Calculated properties

Q: What does DD-PBE0 give for an O vacancy holding two H in amorphous InGaZnO4 (remark: a learned potential made the glass; not checked against measurements)?
A: The standard deviation across sites of the minimum single-step activation energy for 2 M–H → M–H + OH (M = metal, q = 0) is 0.34 eV and the site-to-site variation (standard deviation) of the lowest single-step migration energy, H moving among metals at charge 0 is 0.48 eV.